Sr2PdZn (0001) (R3m, #160)
functional: RPA, on RPBE's structures
H adsorption energy (RPA): -0.46 eV